First-principles data

According to PBEsol, TaGeSb(100) surface [P4/nmm, #129] (11.1 Å thick film) has an electronic density of states near the Fermi level (within about 0.2 eV) of 0.569 states/eV per atom.